Simulation summary

## (2×1)-reconstructed Si(100) surface with one Cl per dimer atom, of which 5.1 per nm² are then replaced with F, recoil ejection of F from the surface, outward normal impulse on the fluorine atom, bound to 1 surface silicon atom and recessed 0.42 Å from the highest atom, 1.18 nm² simulation cell at 0 K
r2SCAN meta-GGA results
remark: this method missed its lab check on differences between elements' cohesive energies
frozen-atom removal energy (to take neutral F far away with every atom frozen): 5.72 eV